Calculated properties

r2SCAN predicts that CdPbAsSb (Cc, no. 9) has a mean density of states in a window of roughly ±0.2 eV centred on E<sub>F</sub> of 0.057 states/eV per atom.
vdW-DF2 predicts that NiPdP (P-62m, no. 189) has a mean density of states in a window of roughly ±0.2 eV centred on E<sub>F</sub> of 0.719 states/eV per atom.
rMS-RPBEl predicts that ScTiCu<sub>4</sub>ZnAl (P4/mmm, no. 123) has a mean density of states in a window of roughly ±0.2 eV centred on E<sub>F</sub> of 0.368 states/eV per atom.
optB88-vdW gives ordered V<sub>3</sub>W<sub>0.5</sub>Mo<sub>0.5</sub> (P4/mmm, no. 123) a mean density of states in a window of roughly ±0.2 eV centred on E<sub>F</sub> of 1.435 states/eV per atom.
WC gives AgYGaSn (Pmmm, no. 47) a mean density of states in a window of roughly ±0.2 eV centred on E<sub>F</sub> of 0.382 states/eV per atom and an avg. Fermi velocity v<sub>F</sub> of 7.533 10⁵ m/s.
TM gives Co<sub>2</sub>ZnGe<sub>2</sub> (P-3m1, no. 164) a mean density of states in a window of roughly ±0.2 eV centred on E<sub>F</sub> of 0.622 states/eV per atom.
SOGGA gives Sc<sub>2</sub>RuPt (P4/mmm, no. 123) ((100) plane strained biaxially by +2%) (remark: doubtful) a mean density of states in a window of roughly ±0.2 eV centred on E<sub>F</sub> of 0.234 states/eV per atom and an avg. Fermi velocity v<sub>F</sub> of 5.199 10⁵ m/s.
AM05 gives V<sub>3</sub>Mo<sub>2</sub> (R-3m, no. 166) a mean density of states in a window of roughly ±0.2 eV centred on E<sub>F</sub> of 0.866 states/eV per atom.
r²SCAN+SOC predicts that ordered PbGe<sub>0.5</sub>Sn<sub>0.5</sub> (P3m1, no. 156) ((0001) plane strained biaxially by -2.4%) has a mean density of states in a window of roughly ±0.2 eV centred on E<sub>F</sub> of 0.159 states/eV per atom.
HISS predicts that TaRh<sub>2</sub> (Cmcm, no. 63) has a mean density of states in a window of roughly ±0.2 eV centred on E<sub>F</sub> of 0.386 states/eV per atom.
r2SCAN predicts that CoCuPt<sub>8</sub> (Cmmm, no. 65) has a mean density of states in a window of roughly ±0.2 eV centred on E<sub>F</sub> of 1.159 states/eV per atom, a spin polarization near the Fermi level of -20.11 % and a highest spin moment of any atom of 2.290 μB.
TM gives Ca<sub>2</sub>ZnSnN (P4/mmm, no. 123) (keeping the Ca<sub>2</sub>MgSnN lattice) a mean density of states in a window of roughly ±0.2 eV centred on E<sub>F</sub> of 0.547 states/eV per atom.
HSE06 predicts that Hf<sub>3</sub>W<sub>3</sub>Ge<sub>2</sub>Si (P-62m, no. 189) (keeping the Ti<sub>3</sub>W<sub>3</sub>Ge<sub>2</sub>Si lattice) has a mean density of states in a window of roughly ±0.2 eV centred on E<sub>F</sub> of 0.571 states/eV per atom.
v2-sregTM predicts that Sc3RuRh2Ga3 (P-62m) has a mean density of states in a window of roughly ±0.2 eV centred on E<sub>F</sub> of 0.743 states/eV per atom.
HSE06 predicts that Ca3Ag (Pm-3m) has a mean density of states in a window of roughly ±0.2 eV centred on E<sub>F</sub> of 0.723 states/eV per atom and an avg. Fermi velocity v<sub>F</sub> of 3.836 10⁵ m/s.
LDA+SOC gives ScZrRhCu (F-43m, no. 216) ((001) biaxial strain, ε<sub>∥</sub> = +2.25%, ε<sub>⊥</sub> = 0) a mean density of states in a window of roughly ±0.2 eV centred on E<sub>F</sub> of 0.810 states/eV per atom and an avg. Fermi velocity v<sub>F</sub> of 3.630 10⁵ m/s.